Crystal; Method; Remark; Computed Tauc gap [eV]; Refractive index at 633 nm
amorphous silicon boron oxynitride (Si₀.₈₄B₀.₁₆O₀.₃₃₄N₁.₀₅₇); r²SCAN with HSE06's shift; a learned potential made the glass; 4.62; 1.891